DFT results

TiZrO$_4$ (I-4m2), (100) surface, thickness t = 7.8 Å
functional: SevenNet-0 (machine-learned potential)
surface energy: 0.58 J/m²

Cd$_3$SSe$_2$ (I-4m2), (100) surface, thickness t = 4.3 Å
functional: r²SCAN
surface energy: 0.33 J/m²